Calculated properties

non-crystalline Ga-Zn oxide of metal composition Ga:Zn = 2:1, O atom (bonded to 3 Ga; to 2 Ga and 1 Zn without the defect; 2.77 Å from the defect) at interstitial H (charge +1; as a hydroxyl; nearest metals Ga at 2.4 Å, Ga at 2.5 Å, Zn at 2.5 Å, Ga at 2.6 Å and Ga at 3.4 Å) by DFT-r2SCAN (remark: not checked against measurements; a learned potential made the glass; includes a lasting rearrangement of the glass; without the cell's charged background, about 0.2 eV higher per unit of positive charge; with the core hole its sign may differ) → initial-state oxygen 1s core-electron binding energy minus its mean value in the film without defects 0.08 eV, initial-state ΔBE(O 1s) vs. the same atom without the defect -0.12 eV
amorphous In-Ga-Zn oxide (In:Ga:Zn = 10:1:1), O atom (bonded to 3 In and 1 Ga; 3.05 Å from the defect) at an O vacancy holding one H (charge +1; as H on metal; the missing O was bonded to 2 Ga and 1 Zn; nearest metals Ga at 1.8 Å, Zn at 1.9 Å, Ga at 2.8 Å, Ga at 3.2 Å and In at 3.5 Å) by DFT-r2SCAN (remark: not checked against measurements; a learned potential made the glass; without the cell's charged background, about 0.2 eV higher per unit of positive charge; with the core hole its sign may differ) → initial-state oxygen 1s core-electron binding energy minus its mean value in the film without defects -0.01 eV, initial-state ΔBE(O 1s) vs. the same atom without the defect -0.07 eV
non-crystalline In-Zn oxide of metal composition In:Zn = 1:3, O atom (bonded to 2 In and 2 Zn; 3.16 Å from the defect) at an O vacancy holding one H (charge -1; as H on metal; the missing O was bonded to 1 In and 3 Zn; nearest metals Zn at 1.5 Å, Zn at 1.9 Å, In at 2.2 Å, Zn at 2.7 Å and Zn at 2.9 Å) by DFT-r2SCAN (remark: not checked against measurements; a learned potential made the glass; it may ionize in a larger cell; metals trap two of the electrons, and in HSE06 such forms are almost never as stable as charge +1; without the cell's charged background, about 0.2 eV higher per unit of positive charge; with the core hole its sign may differ) → initial-state oxygen 1s core-electron binding energy minus its mean value in the film without defects 0.59 eV, initial-state ΔBE(O 1s) vs. the same atom without the defect 0.06 eV
non-crystalline In-Ga oxide of metal composition In:Ga = 1:1, O atom (bonded to 2 In and 2 Ga; 3.62 Å from the defect) at interstitial H (charge +1; as a hydroxyl; nearest metals In at 2.5 Å, Ga at 2.5 Å, Ga at 2.7 Å, Ga at 3.1 Å and Ga at 3.1 Å) by DFT-r2SCAN (remark: not checked against measurements; a learned potential made the glass; includes a lasting rearrangement of the glass; without the cell's charged background, about 0.2 eV higher per unit of positive charge; with the core hole its sign may differ) → initial-state oxygen 1s core-electron binding energy minus its mean value in the film without defects 0.59 eV, initial-state ΔBE(O 1s) vs. the same atom without the defect 0.16 eV
amorphous In-Zn oxide (In:Zn = 1:5), O atom (bonded to 2 In and 2 Zn; 3.81 Å from the defect) at an O vacancy holding one H (charge +1; as H on metal; the missing O was bonded to 1 In and 3 Zn; nearest metals Zn at 2.1 Å, Zn at 2.2 Å, Zn at 2.4 Å, In at 2.4 Å and Zn at 3.1 Å) by DFT-r2SCAN (remark: not checked against measurements; a learned potential made the glass; without the cell's charged background, about 0.2 eV higher per unit of positive charge; with the core hole its sign may differ) → initial-state oxygen 1s core-electron binding energy minus its mean value in the film without defects 0.39 eV, initial-state ΔBE(O 1s) vs. the same atom without the defect 0.17 eV
non-crystalline In-Ga oxide of metal composition In:Ga = 2:1, O atom (bonded to 4 In; 2.85 Å from the defect) at an O vacancy (charge 0; the missing O was bonded to 2 In and 1 Ga; nearest metals In at 1.6 Å, Ga at 1.7 Å, In at 2.6 Å, In at 3.3 Å and In at 3.6 Å) by DFT-r2SCAN (remark: not checked against measurements; a learned potential made the glass; with the core hole its sign may differ) → initial-state oxygen 1s core-electron binding energy minus its mean value in the film without defects 0.69 eV, initial-state ΔBE(O 1s) vs. the same atom without the defect 0.00 eV
non-crystalline Ga-Zn oxide of metal composition Ga:Zn = 1:1, O atom (of a hydroxyl; neighbours Ga at 1.85 Å (which has 4 O), Zn at 1.97 Å (4 O); H at 0.984 Å; 0.98 Å from the defect) at interstitial H (charge +1; as a hydroxyl; nearest metals Ga at 2.4 Å, Zn at 2.5 Å, Ga at 2.6 Å, Zn at 3.1 Å and Zn at 3.1 Å) by DFT-r2SCAN (remark: not checked against measurements; a learned potential made the glass; includes a lasting rearrangement of the glass; without the cell's charged background, about 0.2 eV higher per unit of positive charge; with the core hole its sign may differ) → initial-state oxygen 1s core-electron binding energy minus its mean value in the film without defects 0.51 eV, initial-state ΔBE(O 1s) vs. the same atom without the defect 0.69 eV
a-InGaZnO (In:Ga:Zn = 5:1:3), O atom (bonded to 3 In and 1 Zn; 3.20 Å from the defect) at interstitial H (charge -1; as H on metal; nearest metals In at 2.0 Å, In at 2.0 Å, Zn at 2.6 Å, Zn at 3.0 Å and Ga at 3.2 Å) by DFT-r2SCAN (remark: not checked against measurements; a learned potential made the glass; usually not the lowest form at this charge; without the cell's charged background, about 0.2 eV higher per unit of positive charge; with the core hole its sign may differ) → initial-state oxygen 1s core-electron binding energy minus its mean value in the film without defects 0.40 eV, initial-state ΔBE(O 1s) vs. the same atom without the defect -0.05 eV